First-principles data

With B2GP-PLYP-D3(BJ)//ωB97X-D3(BJ), we obtain for the gas-phase ion-pair formation e⁻ + c-C4HF7 → C4HF6⁺ (SMILES F[C]1C(F)C(F)(F)C1(F)F) + F⁻ + e⁻ (parent molecule: heptafluorocyclobutane) (remark: not checked against measurements) a thermodynamic threshold energy at 0 K of 11.03 eV.

With CCSD(T)//ωB97X-D3(BJ), we obtain for the gas-phase ion-pair formation e⁻ + GaH3(PH3) → GaH2(PH3)⁺ + H⁻ + e⁻ (remark: not checked against measurements) a thermodynamic threshold energy at 0 K of 8.65 eV.

Calculations on the InO⁻ + H dissociation channel of electron attachment to an isolated In(O)H molecule with r2SCAN-D4//ωB97X-D3(BJ) (remark: not checked against measurements) yield a thermodynamic threshold energy at 0 K of 0.29 eV.

With ωB97M-V//ωB97X-D3(BJ), we obtain for the gas-phase ion-pair formation e⁻ + GaMe(OH) → GaMe⁺ + OH⁻ + e⁻ (remark: not checked against measurements) a thermodynamic threshold energy at 0 K of 8.94 eV.

With CCSD(T)//ωB97X-D3(BJ), we obtain for the gas-phase dissociative electron attachment e⁻ + SiH(NHMe) → SiH + NHMe⁻ (remark: not checked against measurements) a thermodynamic threshold energy at 0 K of 3.89 eV.

Calculations on the gas-phase dissociative ionization e⁻ + MnCl(CO)4 → Mn(CO)4⁺ + Cl + 2 e⁻ with ωB97M-V//ωB97X-D3(BJ) (remark: not checked against measurements; a ground state's spin is unsure) yield a thermodynamic threshold energy at 0 K of 10.50 eV.

With ωB97M-V//ωB97X-D3(BJ), we obtain for the gas-phase reaction e + SiHFI → SiHI + F⁺ + 2e (remark: not checked against measurements) a thermodynamic threshold energy at 0 K of 22.36 eV.

Calculations on the gas-phase dissociative ionization e⁻ + SiH2(OiPr) → SiH2 + OiPr⁺ (rearranged) + 2 e⁻ with ωB97M-V//ωB97X-D3(BJ) (remark: not checked against measurements) yield a thermodynamic threshold energy at 0 K of 9.20 eV.

With r2SCAN-D4//ωB97X-D3(BJ), we obtain for the gas-phase dissociative ionization e⁻ + SiF3(OtBu) → SiF2(OtBu)⁺ + F + 2 e⁻ (remark: not checked against measurements) a thermodynamic threshold energy at 0 K of 14.41 eV.

Calculations on the gas-phase reaction e + SiF4 → SiF3 + F⁺ + 2e with ωB97M-V//ωB97X-D3(BJ) (remark: not checked against measurements) yield a thermodynamic threshold energy at 0 K of 24.45 eV.

Calculations on the gas-phase dissociative electron attachment e⁻ + ZnMe(OSiH3) → Zn(OSiH3)⁻ + CH3 with PBE0-D3(BJ)//ωB97X-D3(BJ) (remark: not checked against measurements) yield a thermodynamic threshold energy at 0 K of 1.15 eV.

Calculations on the gas-phase dissociative electron attachment e⁻ + TaCpCl4 → TaCpCl3⁻ + Cl with PBE0-D3(BJ)//ωB97X-D3(BJ) (remark: not checked against measurements; a ground state's spin is unsure) yield a thermodynamic threshold energy at 0 K of 1.92 eV.

Calculations on the ionizing electron–Cu(OH)2 collision in the gas phase that yields the Cu(OH) cation, a neutral OH fragment and 2 free electrons with ωB97M-V//ωB97X-D3(BJ) (remark: not checked against measurements) yield a thermodynamic threshold energy at 0 K of 12.15 eV.

Calculations on electron attachment to an isolated WCl5(OH) molecule with dissociation into neutral WCl5 and the OH⁻ anion with PBE0-D3(BJ)//ωB97X-D3(BJ) (remark: not checked against measurements) yield a thermodynamic threshold energy at 0 K of 1.25 eV.

With ωB97M-V//ωB97X-D3(BJ), we obtain for the electron-attachment-induced cleavage of vapor-phase SnCl2 into neutral SnCl and the atomic chlorine anion (remark: not checked against measurements) a thermodynamic threshold energy at 0 K of 0.33 eV.

With PBE0-D3(BJ)//ωB97X-D3(BJ), we obtain for the gas-phase dissociative electron attachment e⁻ + SiMe2(NHtBu) → SiMe(NHtBu) + CH3⁻ (remark: not checked against measurements) a thermodynamic threshold energy at 0 K of 2.21 eV.

Calculations on the gas-phase dissociative electron attachment e⁻ + SiEtCl2 → SiEtCl⁻ + Cl with r2SCAN-D4//ωB97X-D3(BJ) (remark: not checked against measurements) yield a thermodynamic threshold energy at 0 K of 2.62 eV.

With PBE0-D3(BJ)//ωB97X-D3(BJ), we obtain for the gas-phase ion-pair formation e⁻ + Ta(vinyl)F4 → Ta(vinyl)F3⁺ + F⁻ + e⁻ (remark: not checked against measurements) a thermodynamic threshold energy at 0 K of 9.58 eV.

Calculations on electron ionization of gaseous ZrS with loss of a neutral sulfur atom to leave Zr⁺ + 2e⁻ with r2SCAN-D4//ωB97X-D3(BJ) (remark: not checked against measurements; a ground state's spin is unsure; an atom's spin-orbit lowering may be too small) yield a thermodynamic threshold energy at 0 K of 12.21 eV.

With r2SCAN-D4//ωB97X-D3(BJ), we obtain for the gas-phase dissociative ionization e⁻ + SeMe2 → SeMe + CH3⁺ + 2 e⁻ (remark: not checked against measurements) a thermodynamic threshold energy at 0 K of 12.59 eV.

With r2SCAN-D4//ωB97X-D3(BJ), we obtain for the gas-phase dissociative ionization e⁻ + GeF4(py) → GeF4⁺ + pyridine + 2 e⁻ (py: pyridine) (remark: not checked against measurements) a thermodynamic threshold energy at 0 K of 15.18 eV.

Calculations on the gas-phase dissociative electron attachment e⁻ + InMe2(dmae) → InMe(dmae) + CH3⁻ (dmae: 2-dimethylaminoethoxo) with r2SCAN-D4//ωB97X-D3(BJ) (remark: not checked against measurements) yield a thermodynamic threshold energy at 0 K of 2.59 eV.

With ωB97M-V//ωB97X-D3(BJ), we obtain for the gas-phase dissociative ionization e⁻ + Co(allyl)(CO)3 → Co(CO)3⁺ + allyl + 2 e⁻ (remark: not checked against measurements; far from the other functionals; the double hybrid and the other functionals disagree) a thermodynamic threshold energy at 0 K of 8.97 eV.

Calculations on the gas-phase reaction e + FeCl(CO)2 → Fe(CO)2 + Cl⁺ + 2e with B2GP-PLYP-D3(BJ)//ωB97X-D3(BJ) (remark: not checked against measurements; the double hybrid and the other functionals disagree; a ground state's spin is unsure; spin-contaminated) yield a thermodynamic threshold energy at 0 K of 16.33 eV.

Calculations on the gas-phase ion-pair formation e⁻ + GaF3(py) → GaF3⁻ + pyridine⁺ + e⁻ (py: pyridine) with PBE0-D3(BJ)//ωB97X-D3(BJ) (remark: not checked against measurements) yield a thermodynamic threshold energy at 0 K of 8.79 eV.

Calculations on the gas-phase dissociative ionization e⁻ + SnMe3I → SnMe2I + CH3⁺ + 2 e⁻ with B2GP-PLYP-D3(BJ)//ωB97X-D3(BJ) (remark: not checked against measurements) yield a thermodynamic threshold energy at 0 K of 12.60 eV.

With r2SCAN-D4//ωB97X-D3(BJ), we obtain for the dipolar dissociation (DD) channel e⁻ + MoSF → F⁻ + [MoS]⁺ + e⁻ (gas phase) (remark: not checked against measurements) a thermodynamic threshold energy at 0 K of 9.84 eV.

With ωB97M-V//ωB97X-D3(BJ), we obtain for the gas-phase ion-pair formation e⁻ + Zn(allyl) → Zn⁺ + allyl⁻ + e⁻ (remark: not checked against measurements) a thermodynamic threshold energy at 0 K of 8.98 eV.

Calculations on dissociative ionization of gas-phase SbFBr by electron impact to give SbF⁺ + Br + 2e⁻ with r2SCAN-D4//ωB97X-D3(BJ) (remark: not checked against measurements) yield a thermodynamic threshold energy at 0 K of 11.63 eV.

With r2SCAN-D4//ωB97X-D3(BJ), we obtain for the gas-phase dissociative electron attachment e⁻ + TaCl2(OEt) → TaCl2⁻ + OEt (remark: not checked against measurements; a ground state's spin is unsure; a structure keeps a stray imaginary mode) a thermodynamic threshold energy at 0 K of 3.73 eV.

Calculations on the SiCl2⁻ + H dissociation channel of electron attachment to an isolated SiHCl2 molecule with PBE0-D3(BJ)//ωB97X-D3(BJ) (remark: not checked against measurements) yield a thermodynamic threshold energy at 0 K of 0.76 eV.

With ωB97M-V//ωB97X-D3(BJ), we obtain for the gas-phase reaction e + IrF(CO)2 → Ir(CO)2 + F⁺ + 2e (remark: not checked against measurements) a thermodynamic threshold energy at 0 K of 21.97 eV.